Calculated properties

HfZrBr7Cl (space group P1) / PBE+D3(BJ) / mean distance from Br to its nearest neighbour: 2.549 Å
titanium tetrabromide (space group C2/c) / r2SCAN+D3(BJ) / mean distance from Br to its nearest neighbour: 2.432 Å
Rb3Ge3BrCl2I6 (space group Cm) / GGA-PBEsol / mean distance from Br to its nearest neighbour: 2.544 Å / mean distance from Cl to its nearest neighbour: 2.350 Å
YTaBr3Cl5 (space group P1) / PBE+D3(BJ) / mean distance from Br to its nearest neighbour: 2.579 Å